DFT results

- trigonal MgAl2ZrO6 [P-3m1, #164]: DFT-r2SCAN (remark: doubtful) effective mass of electrons 5.05 m_0
- rhombohedral LaCu2Si [R-3m, #166], on the lattice of LaNi2Si: HISS (remark: without LO-TO splitting) maximum zone-center phonon frequency (no LO-TO splitting) 373 cm-1
- Li3Au3H4F2 [Cm]: DFT-PBEsol effective mass of electrons 0.16 m_0
- ScWN3 [Pm], on the lattice of YWN3: DFT-PBEsol nearest-neighbor distance averaged over all atoms 1.946 Å, average Sc-site bond length (6 nearest neighbors) 2.280 Å
- rhombohedral Ti2B [R-3m, #166]: DFT-HSE06 calculated E_gap 0.00 eV
- hexagonal Ca3AlAsO3 [P63/mmc, #194]: DFT-HSE06 calculated direct band gap 1.629 eV
- La2PdSi3 [Pmm2], +3% biaxial strain in the (001) plane, other dimensions held: DFT-PBEsol DOS near EF (about ±0.2 eV) 0.454 states/eV per atom, strain-induced change in total energy 23.33 meV/atom, direction-averaged in-plane stress σip (positive for tension) 5.493 GPa
- orthorhombic Mg2CdTe2Se [Cmc21, #36]: PET-OMAD-S (machine-learned potential) S-wave velocity of the polycrystalline material 1.681 km/s, Debye temperature ΘD from the average sound velocity 178.8 K
- CdVPd2 [P4/mmm]: PET-OMAD-S (machine-learned potential) elastic stiffness constant C44 78.45 GPa, νH 0.334, longitudinal sound velocity vl (polycrystalline) 4.857 km/s, S-wave velocity of the polycrystalline material 2.426 km/s, Debye temperature ΘD from the average sound velocity 327.9 K
- hexagonal VZn2 [P6/mmm, #191]: DFT-HSE06 (remark: not the ground state; doubtful) DOS near EF (about ±0.2 eV) 0.381 states/eV per atom, mean Fermi velocity ⟨vF⟩ 3.676 10⁵ m/s
- tetragonal TaMo2Pt [P42/mmc, #131]: DFT-r2SCAN calculated E_gap 0.00 eV
- hexagonal LuSc3N4 [P-6m2, #187]: DFT-PBEsol enthalpy of formation -1.90 eV atom⁻¹
- orthorhombic Ag2GeSeTe2 [Cmc21, #36]: PET-MAD-S 1.6 (machine-learned potential) (remark: without LO-TO splitting) maximum zone-center phonon frequency (no LO-TO splitting) 229 cm-1
- orthorhombic indium vanadate [Cmcm, #63], -1.6% uniaxial strain along [100]: DFT-r2SCAN strain-induced change in total energy 1.661 meV/atom, tension-positive uniaxial stress -2.433 GPa
- tetragonal LuCoSi [P4/nmm, #129]: vdW-DF (remark: doubtful: it includes the strain energy of another functional's geometry) enthalpy of formation -0.61 eV atom⁻¹
- AgRh2Si [P4/mmm]: optPBE-vdW mean atomic volume 14.6 Å³ per atom
- rhombohedral niobium disulfide [R-3m, #166], at 0.5 GPa: BEEF-vdW lowest optical phonon frequency at Γ (imaginary shown as negative) 206.5 cm-1
- trigonal Ru3Sb2 [P-3m1, #164]: DFT-HSE06 DOS near EF (about ±0.2 eV) 0.397 states/eV per atom, G_Hill 72.79 GPa, Young's modulus E in the Hill approximation 194.1 GPa, elastic stiffness constant C11 309.3 GPa, elastic stiffness constant C12 152.3 GPa, elastic stiffness constant C13 145.6 GPa
- tetragonal Ni2AuGa [P4/mmm, #123], +1.2% biaxial strain in the (001) plane: DFT-HSE06 calculated E_gap 0.00 eV
- cubic FeCoAl2 [Fm-3m, #225], at 5 GPa: BEEF-vdW calculated E_gap 0.00 eV
- trigonal MoSiGe [P3212, #153]: DFT-r2SCAN (remark: without LO-TO splitting) maximum zone-center phonon frequency (no LO-TO splitting) 356 cm-1
- tetragonal BaYTe2F [P4/mmm, #123]: DFT-r2SCAN effective mass of electrons 0.28 m_0
- trigonal Cd2Al2S2Se3 [P-3m1, #164], on the lattice of Mg2Al2S2Se3: HSE06+D3 calculated E_gap 1.43 eV
- ZnTe [P6422], +2.4% biaxial strain in the (11-20) plane, other dimensions held: bond-order (force field) (remark: doubtful: it relaxed to a cell whose proportions differ from the given one's by over 8%) strain-induced change in total energy 14.01 meV/atom, direction-averaged in-plane stress σip (positive for tension) 3.599 GPa